Computed values

Compound  System  Theory  Remark  in-plane IR intensity per cell (x + y) [km/mol]
α-cristobalite SiO2(101) with 4.9 single silanols per nm²  band of the Ti-O stretch of O bonded to Hf and Ti (one mode per cell) at the reacting site after the step Hf-O-H* + Ti(OMe)4 → Hf-O-Ti(OMe)3* + MeOH (earlier: HfCl4 binds at O-H and loses Cl as HCl, then H2O replaces the grafted group's Cl with OH, releasing HCl (three times)), 1.6 nm² cell  PBEsol  not checked against measurements; the product may have lower forms; less sure, as it couples to atoms that were held; rough, from few k-points  340